Computed values

Task: estimate the HSE06 hybrid DFT result for the scandium-nitrogen pair (Sc_Zr–N_O) in monoclinic ZrO2 (charge -1, spin 1/2, on the O site with 4 Zr at a mean 2.21 Å, about C1 symmetry, nucleus: Zr with 6 O at 2.09 to 2.25 Å and 1 N at 2.21 Å, 2.21 Å from the atom with the most spin) (remark: this charge is never the stable one; the sign means little, as η is near 1).
Answer: e²qQ/h (⁹¹Zr) -24.7 MHz and η 0.99